1. LiYTe2 [P4/mmm, tetragonal]: GGA-PBEsol elastic Debye temperature 241.4 K
2. Cs2SnCl4Br2 [C2/m, monoclinic]: vdW-DF2 elastic Debye temperature 132.4 K